DFT results

| Formula | Case | Theory | Remark | ⁷¹Ga C_Q [MHz] |
|---|---|---|---|---|
| InGaZnO₄ in the amorphous state | Ga atom (bonded to 4 O at 1.82 to 1.87 Å), quenched structure 8, no defects | LAK on r2SCAN geometries | such values missed their lab check; a learned potential made the glass | 13.2 |